Simulation summary

## CaAuZn2Ge in I4mm
TM results
E_f: -0.41 eV/atom

## PbHfN2 in P4/nmm
MS2 results
E_f: -0.68 eV/atom

## NiRuCu6 in P4/mmm
GGA-PBEsol results
E_f: 0.18 eV/atom

## V4Pd4AgAu3 in C2
WC results
remark: doubtful: it includes the strain energy of another functional's geometry
E_f: -0.12 eV/atom